MgHg<sub>2</sub>S<sub>3</sub> (No. 44) by HSE06+SOC => undoped Seebeck coefficient (a, 900 K) -379 μV/K, undoped Seebeck coefficient (b, 900 K) -748 μV/K, undoped Seebeck coefficient (c, 900 K) -606 μV/K
ε-ZrH2 (I4/mmm) by r²SCAN => plasma energy 3.7 eV, root mean square Fermi speed 0.53 ×10⁶ m/s, coupling weighted logarithmic mean phonon energy 19 meV, coupling weighted root mean square phonon energy 58 meV, lambda times mean square phonon energy 740 meV², phonon energy below which half of lambda lies 16 meV
AgSO<sub>3</sub>F (No. 4), electrons by HSE06+SOC => Seebeck coefficient at 300 K (doping 1e+18 per cm³) -414 μV/K, Seebeck coefficient at 300 K (doping 1e+19 per cm³) -222 μV/K, Seebeck coefficient at 300 K (doping 1e+20 per cm³) -73 μV/K
SrHgSn (No. 186) by PBEsol+SOC => resistivity rise at 300 K 0.34 % per K, resistivity at 77 K 16 μΩ cm, resistivity of 8nm wire along best of three axes at 300 K 140 μΩ cm, current weighted mean free path at 300 K 16 nm, Drude lifetime at 300 K 25 fs, electronic thermal conductivity by Wiedemann Franz at 300 K 10 W/(m K)